Computed values

glassy Ga$_2$O$_3$, Ga atom (bonded to 4 O at 1.77 to 1.95 Å), defect-free, quenched sample 7 by HSE06 on r²SCAN geometries (remark: such values missed their lab check; a learned potential made the glass; the sign means little, as η is near 1) -> ⁷¹Ga NMR quadrupolar coupling parameter C_Q -24.6 MHz
non-crystalline In-Ga oxide of metal composition In:Ga = 1:5, Ga atom (bonded to 4 O; 3.19 Å from the defect) at interstitial H (charge +1; as a hydroxyl; nearest metals Ga at 2.5 Å, Ga at 2.6 Å, In at 2.7 Å, Ga at 3.2 Å and Ga at 3.4 Å) by LAK on r²SCAN geometries (remark: such values missed their lab check; a learned potential made the glass; includes a lasting rearrangement of the glass) -> ⁷¹Ga NMR quadrupolar coupling parameter C_Q -13.2 MHz
amorphous In-Ga-Zn oxide (In:Ga:Zn = 1:2:1), Ga atom (bonded to 4 O at 1.82 to 1.89 Å), defect-free, quenched sample 5 by DFT-r2SCAN (remark: such values missed their lab check; a learned potential made the glass) -> ⁷¹Ga NMR quadrupolar coupling parameter C_Q 19.7 MHz, electric field gradient asymmetry parameter 0.18
non-crystalline In-Ga oxide of metal composition In:Ga = 1:1, Ga atom (bonded to 5 O; 3.83 Å from the defect) at interstitial H (charge +1; as a hydroxyl; nearest metals Ga at 2.4 Å, Ga at 2.5 Å, Ga at 2.5 Å, Ga at 2.6 Å and In at 3.2 Å) by HSE06 on r²SCAN geometries (remark: such values missed their lab check; a learned potential made the glass) -> ⁷¹Ga NMR quadrupolar coupling parameter C_Q 17.3 MHz
amorphous Ga-Zn oxide (Ga:Zn = 2:1), Ga atom (bonded to 5 O; to 4 O without the defect; 2.55 Å from the defect) at interstitial H (charge +1; as a hydroxyl; nearest metals Zn at 2.4 Å, Zn at 2.5 Å, Ga at 2.6 Å, Zn at 2.7 Å and Ga at 3.0 Å) by HSE06 on r²SCAN geometries (remark: such values missed their lab check; a learned potential made the glass; includes a lasting rearrangement of the glass) -> ⁷¹Ga NMR quadrupolar coupling parameter C_Q -16.4 MHz
non-crystalline Ga-Zn oxide of metal composition Ga:Zn = 1:1, Ga atom (bonded to 4 O; 3.76 Å from the defect) at interstitial H (charge -1; as a hydroxyl; nearest metals Zn at 2.5 Å, Ga at 2.6 Å, Ga at 2.6 Å, Zn at 2.7 Å and Zn at 2.9 Å) by LAK on r²SCAN geometries (remark: such values missed their lab check; a learned potential made the glass; metals trap two of the electrons) -> ⁷¹Ga NMR quadrupolar coupling parameter C_Q -16.1 MHz
amorphous mixed oxide of indium, gallium and zinc in the atomic proportions 2:3:1, Ga atom (bonded to 4 O; 3.94 Å from the defect) at an O vacancy with one H 2.5 Å away (charge -1; as H on metal; the missing O was bonded to 2 Ga and 1 Zn; the metals nearest to the vacant site are Ga at 1.4 Å, Zn at 1.6 Å, Ga at 2.9 Å, Ga at 3.4 Å and Zn at 3.4 Å) by DFT-r2SCAN (remark: such values missed their lab check; a learned potential made the glass; metals trap two of the electrons, and in HSE06 such forms are almost never as stable as charge +1; the sign means little, as η is near 1) -> ⁷¹Ga NMR quadrupolar coupling parameter C_Q -7.6 MHz, electric field gradient asymmetry parameter 0.96
non-crystalline In-Ga oxide of metal composition In:Ga = 1:2, Ga atom (neighbours O at 1.93, 1.96, 2.04 and 2.08 Å; H at 1.57 Å; nearest metal Ga at 2.98 Å; 1.57 Å from the defect) at an O vacancy holding two H (charge +2; as one H on metal and a hydroxyl; the missing O was bonded to 3 Ga; nearest metals Ga at 1.8 Å, Ga at 2.3 Å, Ga at 2.7 Å, Ga at 3.0 Å and Ga at 3.0 Å) by DFT-r2SCAN (remark: such values missed their lab check; a learned potential made the glass) -> ⁷¹Ga NMR quadrupolar coupling parameter C_Q -28.0 MHz, electric field gradient asymmetry parameter 0.44
amorphous mixed oxide of indium, gallium and zinc in the atomic proportions 1:4:1, Ga atom (bonded to 4 O; 3.12 Å from the defect) at an O vacancy holding one H (charge -1; as H on metal; the missing O was bonded to 1 In, 1 Ga and 1 Zn; nearest metals Ga at 1.5 Å, In at 1.8 Å, Zn at 2.3 Å, In at 3.4 Å and Ga at 3.6 Å) by HSE06 on r²SCAN geometries (remark: such values missed their lab check; a learned potential made the glass; metals trap two of the electrons, and in HSE06 such forms are almost never as stable as charge +1) -> ⁷¹Ga NMR quadrupolar coupling parameter C_Q -17.8 MHz
amorphous Ga-Zn oxide (Ga:Zn = 5:1), Ga atom (bonded to 4 O at 1.79 to 1.86 Å), defect-free, quenched sample 7 by DFT-r2SCAN (remark: such values missed their lab check; a learned potential made the glass) -> ⁷¹Ga NMR quadrupolar coupling parameter C_Q -15.0 MHz, electric field gradient asymmetry parameter 0.43
amorphous Ga-Zn oxide (Ga:Zn = 1:5), Ga atom (bonded to 4 O at 1.81 to 1.91 Å), defect-free, quenched sample 3 by DFT-r2SCAN (remark: such values missed their lab check; a learned potential made the glass) -> ⁷¹Ga NMR quadrupolar coupling parameter C_Q 22.2 MHz, electric field gradient asymmetry parameter 0.73
amorphous In-Ga-Zn oxide (In:Ga:Zn = 3:2:1), Ga atom (neighbours O at 1.82, 1.83, 1.90 and 1.97 Å; nearest metal Ga at 2.82 Å; 1.86 Å from the defect) at an O vacancy (charge +2; the missing O was bonded to 1 In and 2 Ga; nearest metals Ga at 1.9 Å, Ga at 2.1 Å, In at 2.1 Å, In at 3.3 Å and Ga at 3.5 Å) by LAK on r²SCAN geometries (remark: such values missed their lab check; a learned potential made the glass; includes a lasting rearrangement of the glass) -> ⁷¹Ga NMR quadrupolar coupling parameter C_Q 24.5 MHz, electric field gradient asymmetry parameter 0.33